DFT results

## GaSb, tin incorporated on the gallium sublattice, charge state +1
DFT (PBEsol) results
remark: the host's gap nearly or wholly closes in this functional
Sn self-force constant (same in all directions): 8.7 eV/Å²

## monoclinic HfO2 (space group P21/c), Sn on Hf's site, charge -2
DFT (r2SCAN) results
smallest eigenvalue of the on-site force-constant matrix of Sn: 10.6 eV/Å²
intermediate principal value of the onsite force-constant tensor Φ_ii of the tin atom: 13.1 eV/Å²
largest eigenvalue of the on-site force-constant matrix of Sn: 14.9 eV/Å²